Crystal  Space group  Functional  Remark  Result
Si$_{3}$Ge$_{2}$Sn  Imm2  AM05  doubtful: the gap is so narrow that the bands may be inverted  directional harmonic mean hole mass ⟨1/m$_{h}$*⟩⁻¹ 0.123 mₑ
NaAgYInI$_{6}$  R3  DFT-r2SCAN  -  directional harmonic mean hole mass ⟨1/m$_{h}$*⟩⁻¹ 1.753 mₑ; highest Γ-point phonon frequency of the simulation cell 157.8 cm^-1; E$_{mix}$ (ref. Na$_{2}$YInI$_{6}$ and Ag$_{2}$YInI$_{6}$, both R3) 1.342 meV per atom
Mg$_{2}$ZnCdPt$_{2}$O$_{8}$  Imm2  DFT-r2SCAN  -  directional harmonic mean hole mass ⟨1/m$_{h}$*⟩⁻¹ 1.831 mₑ; highest Γ-point phonon frequency of the simulation cell 685.2 cm^-1; E$_{mix}$ (ref. MgZnPtO$_{4}$ and MgCdPtO$_{4}$, both Imma) 12.65 meV per atom
ScInN2  Pmmm  DFT-PBEsol  doubtful: two programs disagree under PBEsol  directional harmonic mean hole mass ⟨1/m$_{h}$*⟩⁻¹ 0.451 mₑ
AgGaSe$_{2}$O$_{8}$  C2/m  DFT-r2SCAN  doubtful  directional harmonic mean hole mass ⟨1/m$_{h}$*⟩⁻¹ 4.382 mₑ
TiSi$_{3}$C$_{4}$  P3m1  DFT-PBEsol  -  directional harmonic mean hole mass ⟨1/m$_{h}$*⟩⁻¹ 0.724 mₑ; Hill-averaged shear modulus G$_{H}$ 90.17 GPa; E$_{VRH}$ 235.9 GPa; c$_{11}$ 415.2 GPa; c$_{12}$ 112.1 GPa
CuAgHgSiTe$_{4}$  I$\bar{4}$  TASK  -  directional harmonic mean hole mass ⟨1/m$_{h}$*⟩⁻¹ 0.163 mₑ
K2MgSiS4  I-42m  r²SCAN+D3(BJ)-ATM  -  directional harmonic mean hole mass ⟨1/m$_{h}$*⟩⁻¹ 1.379 mₑ
Cu$_{2}$SnSiS$_{4}$  I$\bar{4}$2m  DFT-PBEsol  -  directional harmonic mean hole mass ⟨1/m$_{h}$*⟩⁻¹ 0.477 mₑ
Ga4Te3Se  P3m1  GLLB-SC  -  directional harmonic mean hole mass ⟨1/m$_{h}$*⟩⁻¹ 0.306 mₑ
KNaLiSb  R3m  DFT-r2SCAN  doubtful  directional harmonic mean hole mass ⟨1/m$_{h}$*⟩⁻¹ 0.541 mₑ
CsBiS$_{2}$  R3m  DFT-PBEsol  -  directional harmonic mean hole mass ⟨1/m$_{h}$*⟩⁻¹ 1.397 mₑ; Hill-averaged shear modulus G$_{H}$ 20.80 GPa; E$_{VRH}$ 53.23 GPa; c$_{11}$ 65.36 GPa; c$_{12}$ 25.94 GPa
Mg$_{6}$Se$_{5}$S  P$\bar{6}$2m  DFT-PBEsol  -  directional harmonic mean hole mass ⟨1/m$_{h}$*⟩⁻¹ 0.431 mₑ; Hill-averaged shear modulus G$_{H}$ 36.53 GPa; E$_{VRH}$ 92.54 GPa; highest Γ-point phonon frequency of the simulation cell 375.4 cm^-1; E$_{mix}$ (ref. MgSe and MgS, both P63/mmc) 5.799 meV per atom; isotropic Poisson ratio (VRH) 0.267
YAuOS  Cmme  DFT-PBEsol  doubtful  directional harmonic mean hole mass ⟨1/m$_{h}$*⟩⁻¹ 0.284 mₑ
Mg$_{3}$Zn$_{2}$Se$_{2}$Te$_{3}$  R3m  DFT-PBEsol  -  directional harmonic mean hole mass ⟨1/m$_{h}$*⟩⁻¹ 0.295 mₑ
Tl$_{2}$HfZrS$_{4}$Cl$_{2}$  Pm  BEEF-vdW  -  directional harmonic mean hole mass ⟨1/m$_{h}$*⟩⁻¹ 1.357 mₑ; E$_{mix}$ (ref. TlHfS$_{2}$Cl and TlZrS$_{2}$Cl, both P21/m) 0.247 meV per atom
zinc metatitanate  Cmc2$_{1}$  SOGGA  -  directional harmonic mean hole mass ⟨1/m$_{h}$*⟩⁻¹ 1.954 mₑ; energy relative to the R$\bar{3}$ phase 62.41 meV per atom
Ca4 S4 Se1 Sr2 Te1  No. 5  DFT-r2SCAN  -  directional harmonic mean hole mass ⟨1/m$_{h}$*⟩⁻¹ 0.512 mₑ; highest Γ-point phonon frequency of the simulation cell 245.3 cm^-1; E$_{mix}$ (ref. Sr$_{2}$Ca$_{4}$TeSe$_{5}$ and Sr$_{2}$Ca$_{4}$TeS$_{5}$, both C2) 3.767 meV per atom
Mg$_{4}$BiPN$_{6}$  Cm  LAK  doubtful  directional harmonic mean hole mass ⟨1/m$_{h}$*⟩⁻¹ 1.684 mₑ
In$_{4}$HfO$_{8}$  C2/m  DFT-r2SCAN  doubtful  directional harmonic mean hole mass ⟨1/m$_{h}$*⟩⁻¹ 4.684 mₑ
Lu$_{3}$Si$_{2}$N$_{3}$O$_{4}$  I$\bar{4}$m2  r²SCAN+D3(BJ)-ATM  -  directional harmonic mean hole mass ⟨1/m$_{h}$*⟩⁻¹ 1.055 mₑ
BeCdGe$_{2}$As$_{4}$  I$\bar{4}$  DFT-PBEsol  -  directional harmonic mean hole mass ⟨1/m$_{h}$*⟩⁻¹ 0.081 mₑ; Hill-averaged shear modulus G$_{H}$ 38.24 GPa; E$_{VRH}$ 96.43 GPa; c$_{11}$ 101.9 GPa; c$_{12}$ 49.60 GPa
Cd$_{4}$Hg$_{2}$Se$_{2}$Te$_{3}$S  C2  r²SCAN+D3(BJ)  -  directional harmonic mean hole mass ⟨1/m$_{h}$*⟩⁻¹ 0.146 mₑ; E$_{mix}$ (ref. Cd$_{2}$HgSeTe$_{2}$ and Cd$_{2}$HgSeS$_{2}$, both Imm2) 16.15 meV per atom
LiIn$_{3}$As$_{2}$Te$_{2}$  P$\bar{4}$m2  DFT-PBEsol  -  directional harmonic mean hole mass ⟨1/m$_{h}$*⟩⁻¹ 0.124 mₑ; Hill-averaged shear modulus G$_{H}$ 15.49 GPa; E$_{VRH}$ 40.85 GPa; c$_{11}$ 72.74 GPa; c$_{12}$ 16.85 GPa
Li3Nb3Fe2OsSn3  Imm2  DFT-PBEsol  doubtful  directional harmonic mean hole mass ⟨1/m$_{h}$*⟩⁻¹ 0.777 mₑ
xenon dichloride  I4/mmm  GLLB-SC  doubtful  directional harmonic mean hole mass ⟨1/m$_{h}$*⟩⁻¹ 8.215 mₑ
KLiGa$_{2}$S$_{4}$  I$\bar{4}$  DFT-r2SCAN  -  directional harmonic mean hole mass ⟨1/m$_{h}$*⟩⁻¹ 1.071 mₑ
ordered Ba$_{0.25}$Sr$_{0.75}$O$_{2}$  Immm  r²SCAN+D3(BJ)  -  directional harmonic mean hole mass ⟨1/m$_{h}$*⟩⁻¹ 2.571 mₑ
Cd5HgTe6  P31m  HLE17  -  directional harmonic mean hole mass ⟨1/m$_{h}$*⟩⁻¹ 0.268 mₑ
Cs3RbTeHI  I4mm  DFT-PBEsol  -  directional harmonic mean hole mass ⟨1/m$_{h}$*⟩⁻¹ 2.292 mₑ; Hill-averaged shear modulus G$_{H}$ 5.15 GPa; E$_{VRH}$ 13.36 GPa; c$_{11}$ 17.97 GPa; c$_{12}$ 3.98 GPa; c$_{13}$ 8.69 GPa
Ca$_{2}$PdSe  R$\bar{3}$m  LDA+SOC  doubtful  directional harmonic mean hole mass ⟨1/m$_{h}$*⟩⁻¹ 0.140 mₑ
Ti$_{2}$N$_{2}$O  Cmc2$_{1}$  DFT-r2SCAN  doubtful  directional harmonic mean hole mass ⟨1/m$_{h}$*⟩⁻¹ 2.046 mₑ